{"formula": "Pb₂SeTe", "sg": "P-1, no. 2", "case": "Pb_Te[0] defect (site 2 of 2), 24-atom cell, from the pure elements", "xc": "DFT-PBEsol", "defect formation energy [eV]": 2.08}